Task: estimate the BEEF-vdW result for a Sb-for-Sn substitution (SbSn) in SnGe₁₁ (space group R3, #146) (1 in 4).
Answer: density of states within about 0.4 eV of the Fermi level 0.163 states/eV per atom